Computed values

Within r2SCAN+rVV10, cubic PbSe(110) with a cubic Ir3Ge7(110) overlayer (remark: this method failed a lab check: work of separation) is found to have a work per unit area to separate the interface into two free surfaces of 1.05 J/m². Within r2SCAN+rVV10, orthorhombic Ag2SeO4(011) with a tetragonal Cu2HgSiTe4(110) overlayer is found to have a work per unit area to separate the interface into two free surfaces of 0.71 J/m², a minimum distance across the interface d_min of 1.95 Å and an interfacial dipole of -0.50 eV. Within r2SCAN+rVV10, P-62m SrP(10-10) on F-43m BAs(110) is found to have a work per unit area to separate the interface into two free surfaces of 1.46 J/m², a minimum distance across the interface d_min of 2.04 Å and an interfacial dipole of -2.46 eV. Within r2SCAN+rVV10, SiO2(001) [I-42d] with a tetragonal AlGaAs2(001) [zincblende (100)] overlayer is found to have a work per unit area to separate the interface into two free surfaces of 0.74 J/m², a minimum distance across the interface d_min of 1.80 Å and an interfacial dipole of -1.72 eV. orthorhombic AlInN2(010) [wurtzite (10-10)] with a cubic CaO(100) overlayer was studied in r2SCAN+rVV10, where its work per unit area to separate the interface into two free surfaces equals 1.10 J/m², its minimum distance across the interface d_min equals 2.23 Å and its interfacial dipole equals -1.93 eV. Within r2SCAN+rVV10, hexagonal NiAs(10-10) with an orthorhombic LaRh(010) overlayer is found to have a work per unit area to separate the interface into two free surfaces of 2.23 J/m², a minimum distance across the interface d_min of 2.40 Å and a ΔΦ (LaRh relative to NiAs) of -2.28 eV. cubic GaN(110) with an orthorhombic BaB2Se6(001) overlayer was studied in r2SCAN+rVV10, where its work per unit area to separate the interface into two free surfaces equals 0.56 J/m², its minimum distance across the interface d_min equals 2.52 Å and its interfacial dipole equals -0.45 eV. Pna21 MgSiN2(100) on Pbam PbZrO3(100) was studied in r2SCAN+rVV10, where its work per unit area to separate the interface into two free surfaces equals 0.99 J/m², its minimum distance across the interface d_min equals 1.68 Å and its interfacial dipole equals 0.29 eV. cubic RbCl(100) with a hexagonal Pd2Si(0001) overlayer was studied in r2SCAN+rVV10 (remark: this method failed a lab check: work of separation), where its work per unit area to separate the interface into two free surfaces equals 0.43 J/m². Within r2SCAN+rVV10, tetragonal TeO2(100) with a hexagonal Ti2GaC(0001) overlayer (remark: this method failed a lab check: work of separation) is found to have a work per unit area to separate the interface into two free surfaces of 5.76 J/m². Within r2SCAN+rVV10, fcc Au(110) with a β-W(110) overlayer is found to have a work per unit area to separate the interface into two free surfaces of 4.26 J/m², a minimum distance across the interface d_min of 2.67 Å and a ΔΦ (W relative to Au) of -0.91 eV. Within r2SCAN+rVV10, R32 Ni3S2(10-11) on I4/mmm Ca4P2O(001) (remark: this method failed a lab check: work of separation) is found to have a work per unit area to separate the interface into two free surfaces of 1.30 J/m².